First-principles data

crystal	space group	case	lab value	theory	remark	result
tetragonal GdTe2	P4/nmm, No. 129	+1% [001] uniaxial strain	-	PET-OMat-S (machine-learned potential)	-	energy relative to the unstrained cell 0.797 meV/atom; uniaxial stress, positive in tension 0.819 GPa
triclinic C6H12O6Re2S2	P-1, No. 2	at 8 GPa	-	DFT-LDA	-	calculated smallest direct gap 1.078 eV
monoclinic VWGe4	C2/m, No. 12	-2.4% isotropic strain within the (100) plane	-	DFT (r2SCAN)	-	longest distance from V to its first shell of neighbours 2.814 Å; strain normal to the (100) plane 1.262 %
Heusler MnCo2Sn	-	(111) in-plane biaxial strain of +1.5%, no out-of-plane cell relaxation	unstrained MnCo2Sn (L2_1, Fm-3m): ordered moment 4 μB (for Mn)	DFT (PBEsol)	-	density of states within about 0.2 eV of the Fermi level 0.354 states/eV per atom; mean Fermi velocity 5.086 10⁵ m/s; spin polarisation near the Fermi level 75.41 %; largest spin moment on one atom 3.186 μB; energy relative to the unstrained cell 8.074 meV/atom; mean in-plane stress, positive in tension 6.425 GPa
orthorhombic Mn2Ga2AlIn	Pmm2, No. 25	Pmm2 ordering, 0% unlike pairs	-	DFT (PBEsol)	-	volume 16.6 Å³/atom
trigonal Rb2NaCoH6	P-3m1, No. 164	[0001]–[1-100] shear strain: +3.6%	-	AM05	-	calculated band gap 1.87 eV
rhombohedral MgAl2SnO6	R3, No. 146	-	-	rigid-ion Morse (force field)	-	bulk modulus 198 GPa
Ruddlesden-Popper Sr2SnO4	I4/mmm, No. 139	at 3 GPa	-	DFT (r2SCAN)	-	volume 14.6 Å³/atom
rhombohedral MgHg3S2Se2	R3m, No. 160	-	-	DFT (PBEsol)	-	formation energy -0.45 eV/atom
monoclinic TaPtS4	P2/m, No. 10	with the lattice vectors of TaPtSe4	-	DFT-LDA	-	density of states within about 0.2 eV of the Fermi level 0.520 states/eV per atom
monoclinic PdGeS4	P2/m, No. 10	-	-	DFT-LDA	doubtful: it relaxed to a cell whose proportions differ from the given one's by over 8%	density of states within about 0.2 eV of the Fermi level 0.130 states/eV per atom
Cs2MgGeS4	I-42m	-	-	DFT (r2SCAN)	-	bulk modulus 26 GPa